{"compound": "Dy2(SeO4)3", "space_group": "Pbcn, No. 60", "method": "HSE", "remark": "4f levels left out", "calculated energy band gap [eV]": 6.37}
{"compound": "MgSbF5", "space_group": "P21/c, No. 14", "method": "an optimally tuned hybrid with spin-orbit coupling", "calculated energy band gap [eV]": 7.85}
{"compound": "Ca2Zr3O8", "space_group": "C2/m", "method": "HSE", "calculated energy band gap [eV]": 5.40}
{"compound": "magnesium indium telluride", "space_group": "I-4, No. 82", "method": "evGW0", "calculated energy band gap [eV]": 2.47}